DFT results

Formula  System  Theory  Remark  Log10 of the rate constant of crossing the barrier in s⁻¹ (from the adsorbed state, 25 °C)  Log10 of the rate constant of crossing the barrier in s⁻¹ (from the adsorbed state, 250 °C)  Log10 of the rate constant of crossing the barrier in s⁻¹ (from the adsorbed state, 600 °C)
(101) surface of α-cristobalite SiO2 with a single-silanol density of 4.9 nm⁻²  etch step (*O)SiF2(CH3) + HF(g) + H2O(g) → *OH + H2O(g) + SiF3(CH3)(g) (HF breaking the last Si-O back bond, with H2O as the proton's relay), 1.63 nm² cell  transition-state theory on HSE06-D3(BJ)//r²SCAN+rVV10 with a ωB97M-V cluster correction  r2SCAN+rVV10 missed its lab check on barriers; the products lie above the transition state  -3.7  3.1  6.8